Calculated properties

## CsCdAlSe₃ (P222₁)
r2SCAN results
magnetic moment: 0.0 μB/atom

## Ir₂VGa (I4/mmm)
r2SCAN results
remark: the magnetic order is undecided
magnetic moment: 0.1 μB/atom